Q: What does r²SCAN give for Ba6SiGeO2 (No. 44) (at 2 GPa)?
A: The atomic volume is 29.6 Å³/atom.

Q: What does LAK give for BeHgZnSe3 (No. 44)?
A: The calculated min. direct gap is 1.485 eV.

Q: What does GGA-PBEsol give for BeZn2Se2Te (No. 156)?
A: The E_f is -0.57 eV per atom.

Task: estimate the PET-OMat-S+D3(BJ) (machine-learned potential) result for LiYPtSn (No. 216).
Answer: E_f -0.99 eV per atom

Q: What does HSE06 give for RbHgInF6 (P312)?
A: The calculated min. direct gap is 5.024 eV.

Task: estimate the r²SCAN result for Sc3SbGa4O12 (P2).
Answer: directionally averaged hole effective mass (harmonic mean) 1.756 m0 and largest normal-mode wavenumber at the simulation cell's Brillouin-zone center 773.2 cm-1

Q: What does HSE06 give for Si5CGe4 (No. 119)?
A: The E_f is 0.23 eV per atom.

Task: estimate the GGA-PBEsol result for Ti3Ga (No. 63) (same cell size and shape as Ti3Si) (remark: doubtful: the average over energy may be far from the value at the Fermi level itself, and can even change the other way).
Answer: density of states within about 0.2 eV of the Fermi energy 0.904 states/eV per atom

Task: estimate the GGA-PBEsol result for Zn2CdTeO6 (No. 146).
Answer: atomic volume 11.6 Å³/atom

Q: What does r2SCAN+D4 give for Li2InGaSe4 (No. 82) (at 6 GPa)?
A: The average ε∞ is 5.543, the long-wavelength index of refraction (isotropic average) is 2.354 and the double refraction (ne − no) is 0.052.

Q: What does r2SCAN+D3(BJ) give for ZrSnS2Te2 (No. 156) (uniaxially strained by +1.5% along [11-20], zero transverse strain)?
A: The density of states within about 0.2 eV of the Fermi energy is 0.143 states/eV per atom, the energy relative to the unstrained structure is 1.591 meV per atom and the uniaxial tensile stress (negative in compression) is 1.293 GPa.

Q: What does revTPSS give for Ti2P (P-62m)?
A: The E_f is -1.16 eV per atom.

Q: What does HSE06 give for SrInSnH (No. 156)?
A: The E_f is -0.43 eV per atom.

Q: What does HSE06 give for ZrTi2CuN (No. 123)?
A: The density of states within about 0.2 eV of the Fermi energy is 0.414 states/eV per atom, the Voigt–Reuss–Hill shear modulus is 106.1 GPa, the Young's modulus (Voigt–Reuss–Hill average) is 264.8 GPa, the second-order elastic constant C11 is 350.4 GPa, the second-order elastic constant C12 is 102.0 GPa and the second-order elastic constant C13 is 72.79 GPa.

Q: What does r²SCAN give for Cs5AgCl4 (I4/mmm) (-1.6% uniaxial strain along [001])?
A: The calculated min. direct gap is 1.669 eV.

Task: estimate the optB88-vdW result for BaRh3B2 (No. 191) (under biaxial strain of -2% in the (0001) plane).
Answer: atomic volume 14.0 Å³/atom